Within r²SCAN+SOC, tetragonal HfScTi2P2 (P4mm) is found to have a D(E) averaged from about 0.4 eV below to about 0.4 eV above EF of 0.551 states/eV per atom and a formation energy referenced to the P4/nmm phases of ScTiP and HfTiP of -2.525 meV atom⁻¹.